| Formula | Space group | Functional | Maximum altermagnetic spin splitting [eV] | Average altermagnetic (AM) splitting of opposite-spin bands [eV] | E(lowest non-altermagnetic order) − E(lowest altermagnetic order) [meV per magnetic atom] |
|---|---|---|---|---|---|
| Mn2CrI6 | Pnnm | r2SCAN+U+rVV10 | 0.37 | 0.050 | 5.0 |